Calculations on the etch step *GaCl + *O + HCl(g) → *GaCl-Cl + *O-H (HCl splitting its H-Cl bond; once the site has reacted with 1 HCl) on amorphous InGaZnO4 with no adsorbates or capping groups (r(Ga–O) 1.82, 1.85 and 1.87 Å, r(Ga–Cl) 2.14 Å in the initial state, 1.16 nm² cell) with r²SCAN+rVV10 (remark: one patch of a glass that a learned potential made) yield a zero-point correction to the adsorption energy before reaction of 0.04 eV.

Calculations on the ligand transfer Cl* + Hhfac → hfac* + HCl, which hands hfac to a top Cu atom (originally bonded to 3 Cl) on CuCl(110) (1.60 nm² cell) with r²SCAN+rVV10 (remark: the whole slab distorted, so it may not be the real surface) yield a zero-point correction to the adsorption energy before reaction of 0 eV.

With r²SCAN+rVV10, we obtain for the reaction O-In(NMe2)2* + H2O → O-In(NMe2)(OH)* + HNMe2 (co-reactant's ligand exchange; following O-H* + In(NMe2)3 → O-In(NMe2)2* + HNMe2; the grafted In is bonded to one O and two OH of the surface) on hydroxylated beta-Ga2O3 (010) surface with 5.8 terminal and 5.8 bridging OH groups per square nanometre (slab model with a 1.37 nm² lateral cell) a zero-point correction to the adsorption energy before reaction of 0.15 eV.

Calculations on the ligand transfer O* + Htfac → O-H* + tfac* (tfac = trifluoroacetylacetonate), which hands tfac to a top Hf atom (originally bonded to 5 O) on bare amorphous HfO2 (1.19 nm² cell) with r²SCAN+rVV10 (remark: one patch of a glass that a learned potential made) yield a zero-point correction to the adsorption energy before reaction of 0.01 eV and a zero-point correction to the reaction energy (from the separated reactants to the product) of -0.01 eV.

With r²SCAN+rVV10, we obtain for the etch step CCl4(g) → CCl3 (on 2 Mg) + Cl (on 2 Mg), where the CCl3 is held only through its Cl, with no bond from its C to the surface (CCl4 breaking its C-Cl bond) on bare MgO(100) (1.41 nm² cell) a zero-point correction to the adsorption energy before reaction of 0.02 eV.

Calculations on the etch step (*Si)2(*SiF)SiF + NF3(g) → (*Si)(*SiF)SiF2 + *Si(NF2) (NF3 breaking the Si-Si back bond) on Si(100)-(2×1), with one F on each dimer atom (1.18 nm² cell) with r²SCAN+rVV10 yield a zero-point correction to the adsorption energy before reaction of 0.02 eV.

Calculations on the etch step *GaF + F2(g) → *GaF-F + F (on 1 As), where F is shared with Ga (F2 splitting its F-F bond; once the site has reacted with 1 F2) on unpassivated GaAs(110) surface (simulation box with 1.35 nm² in-plane area) with r²SCAN+rVV10 yield a zero-point correction to the adsorption energy before reaction of 0.01 eV and a zero-point correction to the reaction energy (from the separated reactants to the product) of 0.03 eV.

With r²SCAN+rVV10, we obtain for the ligand transfer F* + AlH(CH3)2 → H* + AlF(CH3)2, which hands H to a top In atom (originally bonded to 6 F) on InF3(01-12) facet (periodic surface cell, 1.17 nm² in area) a zero-point correction to the adsorption energy before reaction of 0.08 eV and a zero-point correction to the reaction energy (from the separated reactants to the separated products) of 0.01 eV.

Calculations on the etch step *AlF + *O + HF(g) → *AlF-F + *O-H (HF splitting its H-F bond) on fluorinated α-Al2O3(0001), with 5.1 terminal F and 5.1 bridging F per nm² (at a site with one Al that starts bonded to O at 1.78, O at 1.80, O at 1.88, O at 1.92, O at 1.97 and F at 1.89 Å, 1.37 nm² cell) with r²SCAN+rVV10 yield a zero-point correction to the adsorption energy before reaction of 0.07 eV.

With r²SCAN+rVV10, we obtain for the reaction N-H* + Ta(NMe2)5 → N-Ta(NMe2)4* + HNMe2 (first ligand exchange) on TiN(111) with a full monolayer of NH in the next-layer N positions (slab model with a 0.93 nm² lateral cell) a zero-point correction to the adsorption energy before reaction of 0.00 eV and a zero-point correction to the reaction energy (from the separated reactants to the separated products) of 0.04 eV.

Calculations on the ligand transfer F* + BF2Cl → Cl* + BF3, which hands Cl to a top Zn atom (originally bonded to 4 F and 1 O) on surface-fluorinated wurtzite ZnO(10-10), θ(F) = 11.9 nm⁻² (periodic surface cell, 1.34 nm² in area) with r²SCAN+rVV10 (remark: the surface is metastable, as it has a lower form) yield a zero-point correction to the adsorption energy before reaction of 0.05 eV and a zero-point correction to the reaction energy (from the separated reactants to the separated products) of 0.02 eV.

Calculations on the etch step *AlF + HCl(g) → *AlF-Cl + H (on 1 N), where Cl is shared with Al (HCl splitting its H-Cl bond) on AlN(0001), with three F for every four top Al atoms (at a site with one Al that starts bonded to F at 1.67, N at 1.91, N at 1.93 and N at 1.93 Å, 1.00 nm² cell) with r²SCAN+rVV10 (remark: the polar slab has an unscreened field) yield a zero-point correction to the adsorption energy before reaction of 0.09 eV.

With r²SCAN+rVV10, we obtain for the reaction O-WCl4* + N2H4 → O-WCl3(NHNH2)* + HCl (co-reactant's ligand exchange; following O-H* + WCl5 → O-WCl4* + HCl; the grafted W is bonded to one O and one OH of the surface) on α-cristobalite SiO2(101) surface with a single-silanol density of 4.9 nm⁻² (slab model with a 1.63 nm² lateral cell) a zero-point correction to the adsorption energy before reaction of 0.09 eV.

With r²SCAN+rVV10, we obtain for the reaction AsH2C(CH3)3(g) + Cl* → AsHC(CH3)3* + HCl(g) (exchange with a surface group; the molecule's H atom bonds to the surface group's Cl atom, and the rest of the molecule stays on the surface) at a surface In atom at the trench's edge on otherwise pristine InAs(001)-(2×4)β2 (H on an adjacent As, 2.96 nm² surface cell) a zero-point correction to the adsorption energy before reaction of 0.01 eV and a zero-point correction to the reaction energy (from the separated reactants to the separated products) of -0.06 eV.

Calculations on the reaction O-H* + Ga(NMe2)3 → O-Ga(NMe2)2* + HNMe2 (first ligand exchange) on hydroxylated bixbyite In2O3(111), with 3.4 bridging OH per nm² (1.78 nm² cell) with r²SCAN+rVV10 (remark: a more strongly bound state lies off this path) yield a zero-point correction to the adsorption energy before reaction of 0.09 eV.

With r²SCAN+rVV10, we obtain for the etch step *ZnCl + HCl(g) → *ZnCl-Cl + H (on 1 S) (HCl splitting its H-Cl bond; once the site has reacted with 1 HCl) on bare zinc-blende ZnS(110) (1.22 nm² cell) a zero-point correction to the adsorption energy before reaction of 0.03 eV and a zero-point correction to the reaction energy (from the separated reactants to the product) of 0.04 eV.